DFT results

r²SCAN gives Li2Ge2O5 (Pmn2_1) a density of 4.26 g/cm³ and a cohesive energy of 4.78 eV/atom.
r2SCAN+rVV10 gives Cu2FeGaTe4 (P-4m2) a lead of parallel spins over the best other order of -321 meV per magnetic atom.